Simulation summary

Crystal	Symmetry	Functional	Result
Ba3Sr3Sb2P4	P-62m	r2SCAN+rVV10	electrons per atom (filled shells, P 3p) 4.5; band centre from the valence band top (filled shells, P 3p) -1.97 eV
ScC	Pnma	r²SCAN	electrons per atom (filled shells, Sc 3d) 1.8; band centre from the Fermi level (filled shells, Sc 3d) -2.69 eV; electrons per atom (filled shells, C 2p) 3.4; band centre from the Fermi level (filled shells, C 2p) -3.42 eV
LiTlCoF₆	P4₂nm	r2SCAN+U	electrons per atom (filled shells, F 2p) 5.7; band centre from the valence band top (filled shells, F 2p) -3.64 eV
Lu₃Al₂	P4₂/mnm	r²SCAN	electrons per atom (filled shells, Lu 5d) 2.1; band centre from the Fermi level (filled shells, Lu 5d) -1.61 eV; electrons per atom (filled shells, Lu 4f) 14; band centre from the Fermi level (filled shells, Lu 4f) -4.92 eV; electrons per atom (filled shells, Al 3p) 2.4; band centre from the Fermi level (filled shells, Al 3p) -2.23 eV